DFT results

r2SCAN+U+rVV10 shifted to the HSE06 gap run on Br₈Ge₂MnTl (P-1, no. 2) finished: n(589 nm) at 42° from the a axis = 1.98, RI at 589 nm (38° from the c axis) = 2.22, real part of the refractive index at 589 nm with the electric field 47° off the b axis = 2.39
r2SCAN shifted to the HSE06 gap + spin-orbit coupling run on ordered Hg₀.₂Cd₀.₈Te (R3m, no. 160) finished: refractive index perpendicular to the c axis at 589 nm = 3.12, refractive index along the c axis at 589 nm = 3.19
r2SCAN+rVV10 shifted to the HSE06 gap run on Rb₃PaU₂As₆ (rubidium protactinium uranium arsenide) (C2/m, no. 12) finished: RI at 589 nm (29° from the c axis) = 2.96, n(589 nm) at 12° from the a axis = 3.76, index of refraction for b-polarized light (589 nm) = 3.80
r2SCAN shifted to the HSE06 gap run on BaHfS₃ (barium hafnium sulfide) (P4/mbm, no. 127) finished: refractive index perpendicular to the c axis at 589 nm = 3.24, refractive index along the c axis at 589 nm = 3.19
r2SCAN shifted to the HSE06 gap run on olivine-type GeLuNaO₄ finished: n (E ∥ a, λ = 589 nm) = 1.77, index of refraction for b-polarized light (589 nm) = 1.74, refractive index along the c axis at 589 nm = 1.76
r2SCAN+rVV10 shifted to the HSE06 gap run on CsCrTe₂ (cesium chromium telluride) (R3m, no. 160) finished: refractive index perpendicular to the c axis at 589 nm = 3.29, refractive index along the c axis at 589 nm = 3.48
r2SCAN+rVV10 shifted to the HSE06 gap run on C₁₄H₁₂Br₂N₂Pb (C2/c, no. 15) finished: RI at 589 nm (22° from the c axis) = 1.80, index of refraction for b-polarized light (589 nm) = 2.07, n(589 nm) at 44° from the a axis = 2.21
r2SCAN+rVV10 shifted to the HSE06 gap run on C30H37NO6 (P1) finished: n(589 nm) at 34° from the a axis = 1.63, real part of the refractive index at 589 nm with the electric field 54° off the b axis = 1.72, RI at 589 nm (45° from the c axis) = 1.80
r2SCAN+rVV10 shifted to the HSE06 gap run on C₂H₆N₄S (C2/c, no. 15) finished: refractive index along the c axis at 589 nm = 1.75, index of refraction for b-polarized light (589 nm) = 1.90, index of refraction for 589 nm light polarized perpendicular to the bc-plane = 2.08
r2SCAN+rVV10 shifted to the HSE06 gap run on Cs₄CeO₄ (cesium cerium oxide) (C2/m, no. 12) finished: n(589 nm) at 12° from the a axis = 1.96, index of refraction for b-polarized light (589 nm) = 2.01, RI at 589 nm (43° from the c axis) = 2.06
r2SCAN shifted to the HSE06 gap run on Li8NpS6 (R-3) finished: refractive index perpendicular to the c axis at 589 nm = 2.15, refractive index along the c axis at 589 nm = 2.18
r2SCAN shifted to the HSE06 gap run on CuMg₂Nb₂O₈ (copper magnesium niobium oxide) (C2/c, no. 15) finished: index of refraction for b-polarized light (589 nm) = 2.01, n(589 nm) at 30° from the a axis = 2.04, RI at 589 nm (31° from the c axis) = 2.12
r2SCAN+rVV10 shifted to the HSE06 gap run on Rb₃Tb₂TmTe₆ (rubidium terbium thulium telluride) (C2/m, no. 12) finished: n(589 nm, E ⊥ ab) = 2.57, index of refraction for b-polarized light (589 nm) = 2.84, n (E ∥ a, λ = 589 nm) = 2.84
r2SCAN+rVV10 shifted to the HSE06 gap run on C28H26Si2 (P-1) finished: RI at 589 nm (27° from the c axis) = 0.00, n(589 nm) at 51° from the a axis = 1.54, real part of the refractive index at 589 nm with the electric field 43° off the b axis = 2.16
r2SCAN+U shifted to the HSE06 gap run on As₂MgNiO₇ (P2₁/c, no. 14) finished: RI at 589 nm (51° from the c axis) = 1.75, n(589 nm) at 27° from the a axis = 1.80, index of refraction for b-polarized light (589 nm) = 1.81
r2SCAN+rVV10 shifted to the HSE06 gap run on Ag₂Se (silver selenide) (P4/nmm, no. 129) finished: refractive index perpendicular to the c axis at 589 nm = 4.15, refractive index along the c axis at 589 nm = 3.41
r2SCAN+rVV10 shifted to the HSE06 gap run on C₂₀H₃₂O₂Si₄ (P-1, no. 2) finished: real part of the refractive index at 589 nm with the electric field 20° off the b axis = 1.57, n(589 nm) nearly ⊥ bc = 1.75, RI at 589 nm (12° from the c axis) = 1.80
r2SCAN shifted to the HSE06 gap run on RbNaRe2O8 (C2/m) finished: refractive index approximately perpendicular to (001) at a wavelength of 589 nm = 1.84, index of refraction for b-polarized light (589 nm) = 1.85, n(589 nm) at 8° from the a axis = 1.86
r2SCAN shifted to the HSE06 gap + spin-orbit coupling run on BrI₃Rb₂Sr (Immm, no. 71) finished: n (E ∥ a, λ = 589 nm) = 1.74, index of refraction for b-polarized light (589 nm) = 1.76, refractive index along the c axis at 589 nm = 1.77
r2SCAN shifted to the HSE06 gap run on Zr2TiPd4Sb4 (I-42m) finished: refractive index perpendicular to the c axis at 589 nm = 5.03, refractive index along the c axis at 589 nm = 4.83
r2SCAN+rVV10 shifted to the HSE06 gap run on C₁₅H₁₈O₂ (P-1, no. 2) finished: real part of the refractive index at 589 nm with the electric field 30° off the b axis = 1.56, n(589 nm) at 42° from the a axis = 1.85, RI at 589 nm (20° from the c axis) = 1.91
r2SCAN shifted to the HSE06 gap run on C₂EuNaO₆ (Pmc2₁, no. 26) finished: n (E ∥ a, λ = 589 nm) = 2.53, index of refraction for b-polarized light (589 nm) = 2.56, refractive index along the c axis at 589 nm = 1.89
r2SCAN shifted to the HSE06 gap run on LiCeOS (P4/nmm) finished: refractive index perpendicular to the c axis at 589 nm = 2.11, refractive index along the c axis at 589 nm = 2.06
r2SCAN+U shifted to the HSE06 gap run on Ba2PrUO6 (I4/m) finished: refractive index perpendicular to the c axis at 589 nm = 2.01, refractive index along the c axis at 589 nm = 2.05
r2SCAN+rVV10 shifted to the HSE06 gap run on CsPdI2Br6 (C2) finished: n(589 nm) at 21° from the a axis = 2.25, RI at 589 nm (19° from the c axis) = 2.29, index of refraction for b-polarized light (589 nm) = 2.99
r2SCAN+rVV10 shifted to the HSE06 gap run on C₂₂H₂₄N₂O₈ (P-1, no. 2) finished: real part of the refractive index at 589 nm with the electric field 44° off the b axis = 1.51, RI at 589 nm (42° from the c axis) = 1.88, real part of the refractive index at 589 nm with the electric field 47° off the b axis = 2.19
r2SCAN+rVV10 shifted to the HSE06 gap run on Rb2Bi2NpS6 (C2/m) finished: n(589 nm, E ⊥ ab) = 2.35, real part of the refractive index at 589 nm with the electric field 8° off the b axis = 2.70, n(589 nm) at 8° from the a axis = 2.70
r2SCAN+U shifted to the HSE06 gap run on Ge₃Li₂MnO₈ (R-3m, no. 166) finished: refractive index perpendicular to the c axis at 589 nm = 1.83, refractive index along the c axis at 589 nm = 1.82
r2SCAN shifted to the HSE06 gap run on LiEuCu2F8 (I422) finished: refractive index perpendicular to the c axis at 589 nm = 1.55, refractive index along the c axis at 589 nm = 1.59
r2SCAN+rVV10 shifted to the HSE06 gap run on K3DyAs2S8 (C2/c) finished: n(589 nm) at 31° from the a axis = 2.12, RI at 589 nm (58° from the c axis) = 2.24, index of refraction for b-polarized light (589 nm) = 2.27
r2SCAN+rVV10 shifted to the HSE06 gap run on RbKZrBr6 (P-31c) finished: refractive index perpendicular to the c axis at 589 nm = 1.84, refractive index along the c axis at 589 nm = 1.85
r2SCAN shifted to the HSE06 gap run on Ho2O3 (P-3m1) finished: refractive index perpendicular to the c axis at 589 nm = 2.03, refractive index along the c axis at 589 nm = 1.99 [measured: Ho2O3 (Ia-3): refractive index 1.96]